First-principles data

Q: What does DFT (PBEsol) give for MnGe2 (Fmmm) (remark: not the ground state)?
A: The net magnetic moment is 0.00 μB per atom.

Q: What does DFT (PBE) give for ScFeS3 (Pm-3m) (remark: doubtful)?
A: The net magnetic moment is 0.51 μB per atom.

Task: estimate the DFT (PBEsol) result for FeCoB2 (P21/m) (+1.2% biaxial strain in the (010) plane).
Answer: net magnetic moment 0.00 μB per atom

Q: What does PW91 give for Co2Ni2Al3 (R-3m) (+1.2% biaxial strain in the (0001) plane)?
A: The net magnetic moment is 0.44 μB per atom.